In₂O (Pn3̄m, No. 224) by DFT (PBE) -> density of states within about 0.2 eV of the Fermi energy 0.494 states/eV per atom
MgGa₂Sb₂ (R3̄m, No. 166) by DFT (PBE) -> C33 75.62 GPa, C44 16.27 GPa
VTiSSe3 (Pm) by DFT (PBE) -> density of states within about 0.2 eV of the Fermi energy 0.500 states/eV per atom, spin polarisation in the vicinity of the Fermi level 48.75 %, largest local magnetic moment (spin contribution) 0.986 Bohr magnetons
TlI (Cmcm) by r2SCAN+rVV10 -> computed minimum direct energy gap 2.415 eV [experimental value: band gap 2.79 eV]
MgSnSi2O7 (C2) by MACE-MPA-0 (machine-learned potential) -> atomic volume 11.6 Å^3/atom
LaBiAl₂O₆ (P4/mmm, No. 123) by DFT (PBEsol) (remark: doubtful: it includes the strain energy of another functional's geometry) -> ΔHf -2.73 eV/atom
AlNbO4 (Pmn21) by DFT (PBEsol) -> mass per unit volume 3.879 g/cm³, mean nearest-neighbour distance 1.864 angstrom, a-axis lattice constant 3.167 angstrom, unit cell dimension b 9.920 angstrom, c-axis lattice parameter 5.011 angstrom, ⟨d⟩ from the Al site to its 7 NNs 2.403 angstrom
Li4InGe (P-6m2) by revTPSS (remark: doubtful: it includes the strain energy of another functional's geometry) -> ΔHf -0.25 eV/atom
ordered Cd₀.₁₂₅Zn₀.₈₇₅Te (R3m, No. 160) by bond-order (force field) -> lowest ω_opt(Γ) (< 0 if imaginary) 20.98 cm⁻¹
W₂MoSi₆ (C222, No. 21), +1.5% biaxial strain in the (100) plane, other dimensions held by r2SCAN meta-GGA -> computed E_gap 0.00 eV
Pb₂TiSnO₆ (Pmm2, No. 25), +0.5% uniaxial strain along [100] by DFT (PBE) -> a-axis lattice constant 4.043 angstrom, unit cell dimension b 7.986 angstrom, c-axis lattice parameter 4.282 angstrom, mass per unit volume 8.130 g/cm³, mean nearest-neighbour distance 2.062 angstrom, minimum first-shell coordination distance d_min of Pb 2.514 angstrom
CaMgNF (I4̄m2, No. 119) by r2SCAN meta-GGA -> average electron effective mass 0.29 m0
InGaAlSb3 (Imm2), +1% uniaxial strain along [001], other dimensions held by PBE+D3 -> strain energy 0.659 meV/atom, longitudinal stress in uniaxial tension (+) or compression (−) 0.655 GPa
ordered Ga₀.₄Al₀.₆As (R3m, No. 160) by optB88-vdW -> computed E_gap 0.74 eV
Cs3CeBr6 (Fm-3m), at 1.5 GPa by r2SCAN meta-GGA -> largest local magnetic moment (spin contribution) 0.995 Bohr magnetons
FeCoPt (Imm2), +1% uniaxial strain along [010] by DFT (PBEsol) -> atomic volume 12.5 Å^3/atom
PbSrRu2O6 (Fm-3m), at 3 GPa by DFT (PBEsol) (remark: doubtful: the k-mesh, or the interpolation on it, may be too coarse) -> magnetization M 0.33 μ_B/atom
CoSe (P6₃/mmc, No. 194), +0.5% uniaxial strain along [0001] by DFT (PBEsol) -> density of states within about 0.2 eV of the Fermi energy 0.928 states/eV per atom, strain energy 0.184 meV/atom, longitudinal stress in uniaxial tension (+) or compression (−) 0.929 GPa
MgGeN₂ (R3m, No. 160), +1.6% biaxial strain in the (0001) plane, other dimensions held by DFT (PBEsol) (remark: without LO-TO splitting) -> top zone-centre optical mode 800 cm⁻¹
Ga₄PAsSb₂ (Pm, No. 6) by DFT (PBE) (remark: without LO-TO splitting) -> top zone-centre optical mode 323 cm⁻¹
AgCu₂Au (P3m1, No. 156), +1.2% biaxial strain in the (10-10) plane by DFT (PBEsol) -> atomic volume 14.5 Å^3/atom
GeBi2Te4, sheet, +4% biaxial strain in its plane by DFT (PBEsol) (remark: without LO-TO splitting) -> top zone-centre optical mode 156 cm⁻¹
PbGa₂O₄ (Cc, No. 9) by DFT (PBE) -> minimum first-shell coordination distance d_min of Pb 2.308 angstrom, distance from Pb to its farthest first-shell neighbor 2.437 angstrom
LaYAl₂O₆ (R32, No. 155), -2.4% biaxial strain in the (0001) plane by DFT (PBE) (remark: doubtful) -> hole effective mass mh* harmonically averaged over directions 1.642 m0